## In6PAs5 [C222]
SOGGA11 results
incompressibility: 56 GPa

## rhombohedral LaKSeTe [R3m], in the LaTlSeTe lattice
hybrid DFT (HSE06) results
incompressibility: 31 GPa

## LaTlInAsSe4 [P2/m]
PET-MAD-S 1.6 (machine-learned potential) results
incompressibility: 39 GPa

## tetragonal HgSn2Se3 [I4/mmm]
DFT-PBEsol results
incompressibility: 59 GPa

## triclinic NaGaCl3Br [P1]
DFT-PBEsol results
incompressibility: 7 GPa

## hexagonal ordered Hg0.5Zn0.5Se [P63mc]
DFT (LDA) results
incompressibility: 62 GPa

## monoclinic CsRbAgBi [P21/m]
DFT-PBEsol results
incompressibility: 15 GPa

## cubic CoPd7 [Fm-3m]
HSE12 results
incompressibility: 168 GPa

## InGa2Te3 [C2/m]
PET-OMAD-S+D3(BJ) (machine-learned potential) results
incompressibility: 31 GPa

## PtAg2Au2 [Cm]
PET-OMAD-S (machine-learned potential) results
incompressibility: 157 GPa

## tetragonal CdPbP2 [P-4m2]
SevenNet-l3i5 (machine-learned potential) results
incompressibility: 49 GPa

## rhombohedral Y2Ru3Cu [R-3m]
PET-MAD-S 1.6 (machine-learned potential) results
incompressibility: 135 GPa

## orthorhombic SnBrI [Pnma]
rVV10 results
incompressibility: 17 GPa

## Pt2AgSn4 [R-3m]
PET-MAD-S 1.6 (machine-learned potential) results
incompressibility: 82 GPa

## Ba2AuN [R3m]
DFT (r2SCAN) results
incompressibility: 40 GPa

## Rb2SrF2I2 [I4/mmm], on the lattice of Rb2CaF2I2
SevenNet-0 (machine-learned potential) results
incompressibility: 23 GPa